Calculated properties

rhombohedral NaFe$_{2}$IO$_{6}$ [R3] by SevenNet-0 (machine-learned potential) → bulk elastic modulus 73 GPa
rhombohedral Cd$_{4}$ZnTe$_{5}$ [R3m] by GGA-PBEsol → bulk elastic modulus 42 GPa
rhombohedral SrMg$_{2}$As$_{2}$O$_{8}$ [R-3] by GGA-PBEsol → bulk elastic modulus 68 GPa
tetragonal VGa$_{3}$ [I4/mmm] by GGA-PBEsol → bulk elastic modulus 130 GPa
rhombohedral Sr$_{2}$Pt$_{3}$Sn [R-3m] by GGA-PBEsol → bulk elastic modulus 110 GPa
cubic BeO [F-43m] by GGA-PBEsol → bulk elastic modulus 217 GPa; vs measured: BeO (P63mc): bulk modulus = 224 GPa (room temperature or extrapolated to static limit)
cubic TiV$_{3}$C$_{4}$ [Pm-3m] by PET-OMAD-S (machine-learned potential) → bulk elastic modulus 276 GPa
monoclinic ZrSnSe$_{4}$ [P2/m] by rVV10 → bulk elastic modulus 35 GPa
trigonal BaSbAsO$_{6}$ [P312] by PET-OMAD-S+D3(BJ) (machine-learned potential) → bulk elastic modulus 104 GPa
WAlB4 [P6/mmm] by HSE06 → bulk elastic modulus 253 GPa
tetragonal Nb$_{2}$PtNi [P4/mmm] by GGA-PBEsol → bulk elastic modulus 231 GPa
Ta3W2Mo [P3m1] by GGA-PBEsol → bulk elastic modulus 257 GPa
trigonal LaZrPd$_{2}$Sb$_{2}$ [P-3m1] by GGA-PBEsol → bulk elastic modulus 104 GPa
W2VC3 [Cm] by PET-OMat-S (machine-learned potential) → bulk elastic modulus 347 GPa
hexagonal TiAg$_{2}$ [P6/mmm] by LDA → bulk elastic modulus 147 GPa
Au2HgGeS2Te2 [C2] by GGA-PBEsol → bulk elastic modulus 25 GPa
triclinic Bi$_{5}$SbO$_{8}$S [P1] by GGA-PBEsol → bulk elastic modulus 19 GPa
tetragonal MgZn$_{4}$Te$_{4}$S [I-4] by PET-MAD-S 1.6 (machine-learned potential) → bulk elastic modulus 48 GPa
orthorhombic Ba$_{4}$Mg$_{2}$PtAuSn$_{4}$ [Imm2] by GGA-PBEsol → bulk elastic modulus 36 GPa
orthorhombic HfPdSi [Pnma] by GGA-PBEsol → bulk elastic modulus 186 GPa
tetragonal AuInSn$_{2}$ [P4/mmm] by PET-OMat-S (machine-learned potential) → bulk elastic modulus 54 GPa
monoclinic RbKO$_{2}$ [C2/c] by MACE-MPA-0 (machine-learned potential) → bulk elastic modulus 29 GPa
monoclinic Cr$_{6}$Al$_{2}$GaC$_{3}$ [C2/m] by MACE-MPA-0 (machine-learned potential) → bulk elastic modulus 195 GPa
tetragonal V$_{3}$Cr [P4/mmm] by SevenNet-l3i5 (machine-learned potential) → bulk elastic modulus 205 GPa
trigonal Sn$_{3}$Bi$_{2}$Se$_{6}$ [P-31m] by GGA-PBEsol → bulk elastic modulus 41 GPa
SrCa3Hg8 [Cm] by r²SCAN (remark: doubtful) → bulk elastic modulus 44 GPa
MnRh2Al3 [P4/mmm] by PET-OMat-S (machine-learned potential) → bulk elastic modulus 151 GPa
monoclinic Ta$_{2}$NbSe$_{6}$H$_{3}$ [Cm] by SevenNet-0+D3(BJ) (machine-learned potential) → bulk elastic modulus 73 GPa
tetragonal CaScTaIr$_{2}$ [I-4m2] by GGA-PBEsol → bulk elastic modulus 135 GPa
trigonal ZrSn$_{2}$S$_{2}$Se$_{4}$ [P3m1] by rVV10 → bulk elastic modulus 35 GPa
orthorhombic Hg$_{3}$CdS$_{2}$Se$_{2}$ [Cmm2] by GGA-PBEsol → bulk elastic modulus 56 GPa
AgNaSn2Cl6 [R3] by GGA-PBEsol → bulk elastic modulus 18 GPa